Calculated properties

r²SCAN predicts that RuGe2 (space group C2/m) ([100] axis strained uniaxially by -0.5%) has a maximum first-shell bond length around germanium of 3.339 Å and an average strain perpendicular to the loading direction of 0.127 %. r²SCAN predicts that PtGe2 (space group Pnnm) ((001) biaxial strain, ε = -1%) has a maximum first-shell bond length around germanium of 2.531 Å and a strain perpendicular to the (001) plane of 1.984 %. r²SCAN gives C54 TiGe2 ((001) biaxial strain, ε = +0.5%) a maximum first-shell bond length around germanium of 2.933 Å and a strain perpendicular to the (001) plane of -0.194 %. r²SCAN predicts that Cu2HgGeTe2SSe (space group Cm) ([001] axis strained uniaxially by -2.4%) has a maximum first-shell bond length around germanium of 2.594 Å and an average strain perpendicular to the loading direction of 0.748 %. r²SCAN predicts that Ge2N2O (space group Imm2) ((001) biaxial strain, ε = +0.8%) has a maximum first-shell bond length around germanium of 1.847 Å and a strain perpendicular to the (001) plane of -0.654 %. r²SCAN gives Pb2Ge3C (space group Cm) (at 6 GPa) a maximum first-shell bond length around germanium of 2.672 Å and a volume change of -7.756 %. r²SCAN predicts that Sn2HfGeN4 (space group Cm) ([010] axis strained uniaxially by +2%) has a maximum first-shell bond length around germanium of 1.905 Å and an average strain perpendicular to the loading direction of -0.319 %. r²SCAN gives SiGeO4 (space group P1) (-0.5% biaxial strain in the (100) plane) a maximum first-shell bond length around germanium of 1.743 Å and a strain perpendicular to the (100) plane of 0.095 %.